Simulation summary

A magnesium dopant on a dysprosium site in rhombohedral DyOF was studied in r²SCAN with HSE06 band edges (remark: further charges may be stable; 4f levels left out), where its transition level above valence band (0/-1) equals 1.62 eV and its transition level below conduction band (0/-1) equals 5.04 eV.

Within DD-RSH-CAM, an interstitial hydrogen atom in Ba₂In₅P₅ in Pnma, orthorhombic is found to have a transition level above valence band (+1/-1) of 0.19 eV and a transition level below conduction band (+1/-1) of 0.64 eV.

A nickel dopant on a scandium site in Sc₂O₂S in P6₃/mmc, hexagonal was studied in r²SCAN with HSE06 band edges, where its transition level above valence band (0/-1) equals 0.33 eV, its transition level below conduction band (0/-1) equals 2.85 eV, its transition level above valence band (-1/-2) equals 2.69 eV and its transition level below conduction band (-1/-2) equals 0.49 eV.

Within HSE06, a nitrogen dopant on a phosphorus site in BaP₃ in C2/m, monoclinic (site 8j at 0.08 0.27 0.71) is found to have a transition level above valence band (+1/0) of 0.11 eV and a transition level below conduction band (+1/0) of 1.05 eV.

An oxygen dopant on a phosphorus site in ordered BeSiAs₀.₅P₁.₅ in C2, monoclinic (site 2b at 0 0.23 0.5) was studied in r²SCAN with HSE06 band edges, where its transition level above valence band (+1/0) equals 1.12 eV, its transition level below conduction band (+1/0) equals 0.56 eV, its transition level above valence band (0/-1) equals 1.37 eV and its transition level below conduction band (0/-1) equals 0.31 eV.

Within HSE06, a chromium dopant on an arsenic site in orpiment (As₂S₃) (site 4e at 0.38 0.18 0.01) is found to have a transition level above valence band (+1/0) of 0.07 eV, a transition level below conduction band (+1/0) of 2.65 eV, a transition level above valence band (0/-1) of 1.74 eV and a transition level below conduction band (0/-1) of 0.98 eV.

A vanadium self-interstitial in Mg₂VN₃ in Cmc2₁, orthorhombic was studied in r²SCAN with HSE06 band edges (remark: further charges may be stable), where its transition level above valence band (+4/+3) equals 0.63 eV, its transition level below conduction band (+4/+3) equals 2.43 eV, its transition level above valence band (+3/+2) equals 1.31 eV, its transition level below conduction band (+3/+2) equals 1.74 eV, its transition level above valence band (+2/+1) equals 1.74 eV and its transition level below conduction band (+2/+1) equals 1.31 eV.

K on Er's site in KErO2 in R-3m was studied in HSE06 (remark: further charges may be stable; 4f levels left out), where its transition level above valence band (-1/-2) equals 1.20 eV and its transition level below conduction band (-1/-2) equals 4.44 eV.

Within HSE06, a chlorine dopant on a sulfur site in 15R-ZnS in R3m, rhombohedral (site 3a at 0 0 0.58) (remark: further charges may be stable) is found to have a transition level above valence band (+1/-1) of 3.38 eV and a transition level below conduction band (+1/-1) of 0.04 eV.

Within DD-RSH-CAM, a nitrogen-on-aluminum antisite defect in Al₅C₃N in P6₃mc, hexagonal (site 2b at 1/3 2/3 0.89) (remark: further charges may be stable) is found to have a transition level above valence band (0/-1) of 1.72 eV, a transition level below conduction band (0/-1) of 0.17 eV, a transition level above valence band (-1/-2) of 1.79 eV and a transition level below conduction band (-1/-2) of 0.10 eV.

Within r²SCAN with HSE06 band edges, a zinc dopant on an indium site in Mg₂InSbN₄ in Pmn2₁, orthorhombic is found to have a transition level above valence band (0/-1) of 0.80 eV and a transition level below conduction band (0/-1) of 1.45 eV.

Within HSE06, a selenium self-interstitial in Sc₂SeS₂ in Immm, orthorhombic (remark: further charges may be stable) is found to have a transition level above valence band (0/-1) of 2.06 eV and a transition level below conduction band (0/-1) of 0.07 eV.

A defect pair of a lanthanum dopant on a zirconium site and a silicon dopant on a hafnium site in ordered Hf₀.₅Zr₀.₅O₂ in Pc, monoclinic (an ordered alloy) was studied in r2SCAN (remark: the host may rearrange around La_Zr–Si_Hf(+1)), where its transition level above valence band (+1/0) equals 0.30 eV.

Within PBE0, a defect pair of an iron dopant on a gallium site and a zinc dopant on a gallium site in beta-Ga₂O₃ is found to have a transition level above valence band (+2/+1) of 0.71 eV, a transition level above valence band (+1/0) of 1.03 eV and a transition level above valence band (0/-1) of 1.67 eV.

Within HSE06, an interstitial hydrogen atom in double perovskite Ba₂InTaO₆ (remark: further charges may be stable) is found to have a transition level above valence band (+1/-1) of 4.13 eV and a transition level below conduction band (+1/-1) of 1.75 eV.

An interstitial hydrogen atom in MgCd₂Se₂S in Cmc2₁, orthorhombic was studied in HSE06, where its transition level above valence band (+1/-1) equals 2.05 eV and its transition level below conduction band (+1/-1) equals 0.42 eV.

Within r²SCAN+rVV10 with HSE06 band edges, O on Te's site in Te in R-3 (remark: further charges may be stable) is found to have a transition level above valence band (0/-2) of 0.56 eV and a transition level below conduction band (0/-2) of 0.33 eV.

A defect pair of a niobium dopant on a zirconium site and a missing zirconium atom in baddeleyite (ZrO₂) was studied in r2SCAN (remark: the host may rearrange around Nb_Zr–v_Zr(+1); the host may rearrange around Nb_Zr–v_Zr(0)), where its transition level above valence band (+1/0) equals 0.81 eV.

Within HSE06, C on Al's site next to Zr on Al's site in α-Al2O3 in R-3c (remark: C_Al–Zr_Al(0) has rearranged away from the named sites; C_Al–Zr_Al(-2) has rearranged away from the named sites; the host may rearrange around C_Al–Zr_Al(-2)) is found to have a transition level above valence band (0/-2) of 5.77 eV and a transition level below conduction band (0/-2) of 2.33 eV.

Within HSE06, P vacancy in Li4SrP2 in R-3m (remark: further charges may be stable) is found to have a transition level above valence band (+2/+1) of 0.44 eV, a transition level below conduction band (+2/+1) of 1.21 eV, a transition level above valence band (+1/0) of 1.62 eV and a transition level below conduction band (+1/0) of 0.03 eV.

Within r²SCAN+rVV10 with HSE06 band edges, a missing oxygen atom in C₉H₈O₄S in P1̄, triclinic (site 2i at 0.24 0.61 0.89) is found to have a transition level above valence band (0/-1) of 3.02 eV and a transition level below conduction band (0/-1) of 0.31 eV.

Within r²SCAN+rVV10 with HSE06 band edges, a lithium dopant on a mercury site in Ag₂HgI₄ in P4̄2m, tetragonal (remark: further charges may be stable) is found to have a transition level above valence band (0/-1) of 0.05 eV and a transition level below conduction band (0/-1) of 1.98 eV.

Within r²SCAN with HSE06 band edges, interstitial H in ZnTiF6 in R-3 is found to have a transition level above valence band (+1/0) of 5.39 eV, a transition level below conduction band (+1/0) of 1.15 eV, a transition level above valence band (0/-1) of 6.48 eV and a transition level below conduction band (0/-1) of 0.06 eV.

Within r²SCAN with HSE06 band edges, Zn on Ba's site in BaZn2O3 in Immm (remark: further charges may be stable) is found to have a transition level above valence band (0/-2) of 2.76 eV and a transition level below conduction band (0/-2) of 0.39 eV.